Calculations on N3NbTa2 (No. 187) with PBEsol yield a volume of 10.6 Å³/atom.
With PET-OMAD-S (machine-learned potential), we obtain for CsF4Li3 (No. 221) a volume of 16.3 Å³/atom.